First-principles data

HfZr5P2As2 (Cm) was studied in PET-OMat-S (machine-learned potential), where its transverse wave speed c_T in a polycrystalline solid equals 2.482 km/s and its θ_D^el equals 304.7 K. Within PET-OMat-S (machine-learned potential), Cd6Te4SSe (Cm) is found to have a transverse wave speed c_T in a polycrystalline solid of 1.579 km/s and a θ_D^el of 163.9 K. Within PET-MAD-S 1.6 (machine-learned potential), ZnCd5Se3TeS2 (Pm) is found to have a transverse wave speed c_T in a polycrystalline solid of 1.799 km/s and a θ_D^el of 199.5 K. Ga6P5As (P31m) was studied in PBEsol, where its transverse wave speed c_T in a polycrystalline solid equals 3.402 km/s and its θ_D^el equals 410.7 K.